## (010)-oriented Ga1 Mg2 N4 P1 surface (Pc), atoms: as cut, against: CdTe
r2SCAN+rVV10 results
ionization potential (semilocal DFT): 5.28 eV
depth of the conduction band minimum below the vacuum level in semilocal DFT: 1.29 eV

## (111)-oriented Lu1 O3 Sc1 surface (Ibca)
r2SCAN+rVV10 results
ionization potential (semilocal DFT): 6.20 eV
depth of the conduction band minimum below the vacuum level in semilocal DFT: 1.87 eV

## (110)-oriented ordered AgAlSe1.5S0.5 surface (C2)
r2SCAN meta-GGA results
remark: from the mean of two faces 0.3 eV apart
ionization potential (semilocal DFT): 6.01 eV
depth of the conduction band minimum below the vacuum level in semilocal DFT: 4.05 eV

## GdBiSe3 (Pnma), (101) surface, against: GaAs
r2SCAN+rVV10 results
ionization potential (semilocal DFT): 5.95 eV
depth of the conduction band minimum below the vacuum level in semilocal DFT: 4.33 eV

## (101)-oriented In1 Rb1 Te1 surface (Pnma)
r2SCAN+rVV10 results
ionization potential (semilocal DFT): 3.13 eV
depth of the conduction band minimum below the vacuum level in semilocal DFT: 2.12 eV

## (110)-oriented Hg1 Mg2 S3 surface (Cmc21)
r2SCAN+rVV10 results
ionization potential (semilocal DFT): 6.65 eV
depth of the conduction band minimum below the vacuum level in semilocal DFT: 4.23 eV

## AlPO4 (P21), (10-1) surface, atoms: as cut, against: water
r2SCAN+rVV10 results
ionization potential (semilocal DFT): 6.99 eV
depth of the conduction band minimum below the vacuum level in semilocal DFT: 0.75 eV

## (001)-oriented Al3 Ba3 N5 surface (P-1), atoms: as cut
r2SCAN+rVV10 results
ionization potential (semilocal DFT): 4.73 eV
depth of the conduction band minimum below the vacuum level in semilocal DFT: 2.67 eV

## Sr2Zn2As3 (C2/m), (010) surface, atoms: as cut
r2SCAN+rVV10 results
ionization potential (semilocal DFT): 3.75 eV
depth of the conduction band minimum below the vacuum level in semilocal DFT: 3.40 eV

## (001)-oriented As2 Ca1 F12 surface (P-4m2)
r2SCAN+D3 results
ionization potential (semilocal DFT): 10.96 eV
depth of the conduction band minimum below the vacuum level in semilocal DFT: 4.55 eV

## (120)-oriented Ba3 O1 Sb2 surface (Pbam)
r2SCAN+rVV10 results
ionization potential (semilocal DFT): 3.28 eV
depth of the conduction band minimum below the vacuum level in semilocal DFT: 2.62 eV

## CsBiCdTe3 (Cmcm), (100) surface, atoms: as cut
r2SCAN+rVV10 results
remark: a learned potential puts a cut that couldn't be used 0.05 J/m² lower
ionization potential (semilocal DFT): 5.09 eV
depth of the conduction band minimum below the vacuum level in semilocal DFT: 4.06 eV

## BiScTeO6 (P-31c), (11-20) surface, against: Si
r2SCAN+rVV10 results
ionization potential (semilocal DFT): 6.78 eV
depth of the conduction band minimum below the vacuum level in semilocal DFT: 4.15 eV

## (010)-oriented Mg1 O3 Zn2 surface (Imm2), against: water
r2SCAN meta-GGA results
ionization potential (semilocal DFT): 6.38 eV
depth of the conduction band minimum below the vacuum level in semilocal DFT: 4.39 eV

## (100)-oriented Ge1 La1 S3 surface (P21/c)
r2SCAN+rVV10 results
ionization potential (semilocal DFT): 5.79 eV
depth of the conduction band minimum below the vacuum level in semilocal DFT: 3.54 eV

## (10-2)-oriented Al2 O11 Te4 surface (P21/c), atoms: as cut, against: InP
r2SCAN meta-GGA results
ionization potential (semilocal DFT): 6.89 eV
depth of the conduction band minimum below the vacuum level in semilocal DFT: 3.61 eV

## (10-14)-oriented Al1 B2 O6 Sc1 surface (R-3), against: CdTe
r2SCAN+rVV10 results
ionization potential (semilocal DFT): 7.89 eV
depth of the conduction band minimum below the vacuum level in semilocal DFT: 2.89 eV

## (100)-oriented Be1 Cu2 Ge1 Te4 surface (I-4)
r2SCAN+rVV10 results
ionization potential (semilocal DFT): 4.63 eV
depth of the conduction band minimum below the vacuum level in semilocal DFT: 4.45 eV

## (010)-oriented In1 Se3 Y1 surface (Cmc21)
r2SCAN+rVV10 results
ionization potential (semilocal DFT): 6.31 eV
depth of the conduction band minimum below the vacuum level in semilocal DFT: 4.59 eV

## (0001)-oriented In1 Si1 Te3 surface (P-31m)
r2SCAN+rVV10 results
ionization potential (semilocal DFT): 5.36 eV
depth of the conduction band minimum below the vacuum level in semilocal DFT: 4.72 eV

## cubic SrZrO3 (Pm-3m), (100) surface, atoms: as cut
r2SCAN+rVV10 results
remark: from the mean of two faces 2.2 eV apart
ionization potential (semilocal DFT): 4.43 eV
depth of the conduction band minimum below the vacuum level in semilocal DFT: 0.52 eV

## (0001)-oriented ilmenite CdTiO3 surface (R-3), atoms: as cut, against: CdTe
r2SCAN+rVV10 results
ionization potential (semilocal DFT): 4.34 eV
depth of the conduction band minimum below the vacuum level in semilocal DFT: 0.86 eV

## (010)-oriented ordered Sc0.25Ga0.75N surface (Cm), atoms: as cut
r2SCAN+rVV10 results
ionization potential (semilocal DFT): 5.48 eV
depth of the conduction band minimum below the vacuum level in semilocal DFT: 2.90 eV

## (100)-oriented spinel MgSc2Se4 surface (Fd-3m)
r2SCAN+rVV10 results
ionization potential (semilocal DFT): 5.78 eV
depth of the conduction band minimum below the vacuum level in semilocal DFT: 4.28 eV